DFT results

formula & space group & case & functional & remark & result \\
\hline
L12 ZrPt3 & Pm-3m & (111) surface, 6.9 Å film & HSE12 & - & mean density of states in a window of roughly ±0.2 eV centred on E$_{F}$ 0.454 states/eV per atom \\
AgIn & - & thin (100)-oriented layer, ≈13-Å-thick layer, indices in the ordered crystal's lattice basis & LDA & - & mean density of states in a window of roughly ±0.2 eV centred on E$_{F}$ 0.355 states/eV per atom \\
In$_{2}$Pd$_{3}$Zn(101) slab & P4/mmm & film 6.0 angstroms in thickness & HSE06 & - & mean density of states in a window of roughly ±0.2 eV centred on E$_{F}$ 0.378 states/eV per atom \\
ZrNb2Te6 & C2/m & sheet, 1 layer & optB86b-vdW & doubtful: the cells may differ in a second way, such as a distortion that only some of them made, so their differences needn't come from the stated change & mean density of states in a window of roughly ±0.2 eV centred on E$_{F}$ 0.757 states/eV per atom \\
AuIr$_{2}$La$_{3}$Mg$_{3}$ & P$\bar{6}$2m & - & PBEsol & - & mean density of states in a window of roughly ±0.2 eV centred on E$_{F}$ 0.695 states/eV per atom; Voigt–Reuss–Hill shear modulus 29.02 GPa; E$_{Hill}$ 77.73 GPa; single-crystal elastic constant C11 111.1 GPa; single-crystal elastic constant C12 55.67 GPa; single-crystal elastic constant C13 70.96 GPa \\
Ag$_{2}$InMg$_{2}$ & - & thin (100)-oriented layer, approximately 8 Å thick, indexed in the ordered unit cell, with Au on the outermost Ag sites & HISS & - & mean density of states in a window of roughly ±0.2 eV centred on E$_{F}$ 0.341 states/eV per atom \\
ScHfCuGa & F-43m & - & rMS-RPBEl & - & mean density of states in a window of roughly ±0.2 eV centred on E$_{F}$ 0.981 states/eV per atom; Fermi-surface average of v$_{F}$ 2.036 10⁵ m/s; largest on-site spin moment 0.000 μ_B \\
BaSrZn2SiSn & P3m1 & - & r2SCAN & - & mean density of states in a window of roughly ±0.2 eV centred on E$_{F}$ 0.234 states/eV per atom \\
Cu$_{3}$Pt$_{4}$W(100) slab & I4/mmm & film 7.8 angstroms in thickness & LDA & - & mean density of states in a window of roughly ±0.2 eV centred on E$_{F}$ 0.716 states/eV per atom \\
InLa$_{2}$Rh$_{2}$(100) slab & P4/mbm & film 7.6 angstroms in thickness & HSE12 & - & mean density of states in a window of roughly ±0.2 eV centred on E$_{F}$ 0.318 states/eV per atom \\
AlTi$_{2}$W(110) slab & Fm$\bar{3}$m & film 11.1 angstroms in thickness & r²SCAN+SOC & - & mean density of states in a window of roughly ±0.2 eV centred on E$_{F}$ 0.888 states/eV per atom \\
Al$_{2}$CoNi$_{2}$(001) slab & I4/mmm & film 14.4 angstroms in thickness & PBEsol & - & mean density of states in a window of roughly ±0.2 eV centred on E$_{F}$ 0.607 states/eV per atom \\